{"formula": "sodium magnesium copper fluoride (NaMgCuF6)", "sg": "P312", "case": "(11-20)-oriented surface, slab thickness = 5.1 Å", "xc": "DFT-HSE06", "remark": "doubtful: the run may have ended in a false, metastable or unconverged electronic or spin state", "net magnetic moment μ [Bohr magnetons per atom]": 0.00}
{"formula": "BaRh2Zn", "sg": "R3m", "case": "neutral H interstitial, 32-atom cell, from the pure elements", "xc": "DFT-PBEsol", "defect formation enthalpy ΔHf [eV]": -0.56}
{"formula": "sodium copper titanium sulfide (NaCuTiS3)", "sg": "Pnma", "case": "Ni_Cu, site fraction 1/8", "xc": "DFT-HSE06", "remark": "doubtful: a hybrid seldom loses a moment, so this one has probably kept a false state from its start", "theoretical largest gap near EF [eV]": 0.299, "theoretical energy separation between the highest filled and lowest empty states [eV]": 0.000, "total spin moment per cell [Bohr magnetons]": 0.000, "maximum local spin moment [Bohr magnetons]": 0.000}
{"formula": "Bi6As2SbS11", "sg": "Cm", "case": "middle dopant–dopant configuration", "xc": "DFT-PBEsol", "remark": "doubtful: the reference from which the result counts may be unsound", "pair binding energy (negative = bound) [eV]": -0.870}
{"formula": "zinc vanadium oxide (Zn3V2O8)", "sg": "Cmce", "case": "W_Zn (site 2 of 2), site fraction 1/6", "xc": "DFT-PBEsol", "total spin moment per cell [Bohr magnetons]": 1.994, "maximum local spin moment [Bohr magnetons]": 0.581}
{"formula": "V2CdCl6", "sg": "C2/m", "case": "Nb substituting for V, 1 in 6", "xc": "r2SCAN+rVV10", "remark": "not the ground state", "lattice constant a [Å]": 13.29, "b [Å]": 3.657, "c lattice constant [Å]": 8.627, "doped-site bond distance d_avg, averaged over the 6 nearest neighbours [Å]": 2.574, "ΔV_atom/V_atom [%]": -0.045}
{"formula": "scheelite-type SrMoO4", "sg": "I41/a", "case": "Zn substituting for Mo, 1 in 8", "xc": "DFT-r2SCAN", "lattice constant a [Å]": 5.423, "c lattice constant [Å]": 12.05, "doped-site bond distance d_avg, averaged over the 4 nearest neighbours [Å]": 1.918, "ΔV_atom/V_atom [%]": 0.976}
{"formula": "intermetallic Ti2Pt2In", "sg": "P4/mbm", "case": "(100)-oriented surface, slab thickness = 11.0 Å", "xc": "PET-MAD-S 1.6 (machine-learned potential)", "specific surface energy [J/m^2]": 1.98}
{"formula": "intermetallic TaCoAl2", "sg": "P4/mmm", "case": "(110)-oriented surface, slab thickness = 6.0 Å", "xc": "DFT-HSE06", "remark": "doubtful", "spin polarization P close to the Fermi level [%]": -20.24}
{"formula": "calcium molybdenum oxide (CaMoO4)", "sg": "I4_1/amd", "case": "Vac_O⁰, 48-atom host supercell, chemical potentials taken from the elemental phases", "xc": "DFT-HSE06", "remark": "doubtful: it includes the strain energy of another functional's geometry", "defect formation enthalpy ΔHf [eV]": 4.87}
{"formula": "intermetallic ZrTiCo2Ni12", "sg": "I4/mmm", "xc": "DFT (LDA)", "bulk modulus B [GPa]": 232}
{"formula": "K3MgZn2As3O12", "sg": "C2", "xc": "DFT-r2SCAN", "remark": "doubtful", "direction-averaged hole mass mh (harmonic mean) [mₑ]": 6.439}
{"formula": "Pb2SnSTe2", "sg": "P-3m1", "xc": "revTPSS", "direction-averaged hole mass mh (harmonic mean) [mₑ]": 0.110}
{"formula": "intermetallic SrMg4Ga2", "sg": "Cmmm", "case": "(100)-oriented surface, slab thickness = 4.5 Å", "xc": "r2SCAN+SOC", "remark": "doubtful", "DOS near EF (about ±0.2 eV) [states/eV per atom]": 0.595}
{"formula": "Sr2Cu2GeSi", "sg": "P4mm", "xc": "DFT-r2SCAN", "mean atomic volume [Å³ per atom]": 22.1}
{"formula": "CmPd3", "case": "(111)-oriented slab, thickness ≈ 7 Å", "xc": "DFT (LDA)", "remark": "not the ground state", "work function Φ [eV]": 4.35}
{"formula": "sodium lanthanum yttrium selenide (Na2LaYSe4)", "sg": "P2/m", "case": "La_i⁰, periodic cell with 32 atoms", "xc": "DFT-PBEsol", "remark": "doubtful: the moment doesn't fit the electron count, so bands are partly filled on this k-mesh", "total spin moment per cell [Bohr magnetons]": 0.562, "maximum local spin moment [Bohr magnetons]": 0.060}
{"formula": "In3Ga5P2Sb6", "sg": "Pmm2", "case": "As substituting for P (next to 2 Ga and 2 In), 1 in 4", "xc": "DFT-r2SCAN", "substitutional energy [eV]": -0.14}
{"formula": "UIrSi3", "sg": "I4mm", "case": "(100) surface, 4.1 Å film", "xc": "DFT (LDA)", "specific surface energy [J/m^2]": 1.68}
{"formula": "Ba8N4BrClI2", "sg": "P2/m", "xc": "DFT-PBEsol", "remark": "doubtful: it relaxed to a cell whose proportions differ from the given one's by over 8%", "heat of formation [eV/atom]": -1.31}
{"formula": "Sc2Zr2O7", "sg": "C2/m", "case": "(110) surface, 15.8 Å film", "xc": "r2SCAN+rVV10", "CBM depth below vacuum [eV]": 2.70}
{"formula": "Zr8N2O", "sg": "C2/m", "xc": "DFT (LDA)", "theoretical band gap [eV]": 0.00}
{"formula": "ordered AlAs0.4Sb0.6", "sg": "R3m", "case": "(11-20)-oriented surface, slab thickness = 4.2 Å", "xc": "DFT-PBEsol", "CBM depth below vacuum [eV]": 3.81}
{"formula": "strontium bismuth antimonide (Sr4Bi2Sb)", "sg": "I-42d", "case": "Vac_Bi⁰, 28-atom host supercell, chemical potentials taken from the elemental phases", "xc": "DFT-PBEsol", "defect formation enthalpy ΔHf [eV]": 0.67}
{"formula": "strontium aluminum oxide (SrAl4O7)", "sg": "C2/c", "case": "Au_Al (site 1 of 2), site fraction 1/8", "xc": "M05-2X", "theoretical largest gap near EF [eV]": 6.168, "theoretical energy separation between the highest filled and lowest empty states [eV]": 6.168, "expt.": "SrAl4O7 (C2/c): optical gap 5.11 eV (powder, doped with 15% Dy3+, combustion synthesis, UV absorption)"}
{"formula": "intermetallic Mn3Rh", "sg": "Pm-3m", "xc": "DFT-PBEsol", "lattice constant a [Å]": 3.552, "volumetric mass density [g/cm3]": 9.920, "mean NN distance [Å]": 2.512, "shortest interatomic distance [Å]": 2.512}
{"formula": "calcium chromium fluoride (CaCrF5)", "sg": "C2/c", "xc": "DFT-PBEsol", "maximum local spin moment [Bohr magnetons]": 2.316}
{"formula": "ordered MgTe0.75S0.25", "sg": "Amm2", "xc": "DFT-r2SCAN", "remark": "doubtful: the cell and its end members may not have kept one structure", "mixing enthalpy with respect to P42/mnm MgTe and P42/mnm MgS [meV atom⁻¹]": 37.04}
{"formula": "Ba2IrCuO6", "sg": "I4/m", "xc": "DFT-PBEsol", "remark": "not the ground state", "maximum local spin moment [Bohr magnetons]": 1.025}
{"formula": "hafnium niobium molybdenum nitride (Hf3NbMo2N6)", "sg": "R3", "xc": "SCAN+rVV10", "DOS near EF (about ±0.4 eV) [states/eV per atom]": 0.266}
{"formula": "yttrium palladium arsenide (YPdAs2)", "sg": "C2/m", "xc": "DFT (LDA)", "DOS near EF (about ±0.4 eV) [states/eV per atom]": 0.638}
{"formula": "C3NH5Br", "sg": "P-1", "case": "two-dimensional structure, number of layers: 2", "xc": "r2SCAN+D3(BJ)", "theoretical band gap [eV]": 4.12}